Calculated properties

HISS run on interstitial O near the a-HfO2/a-SiO2 interface, 4.0 Å deep in the amorphous SiO2 measured from interface #1, number of bonds: 2 to O for charge +2 e, 3 to Hf for charge -2 e (remark: one site in one model; a metastable level in HSE06; the defect moves or rebonds away from this site; not converged with the cell's size; its depth differs with its charge; the same calculation in HSE06 missed its lab check) finished: ε(-1/-2) − E_VBM, a-HfO2 = 1.66 eV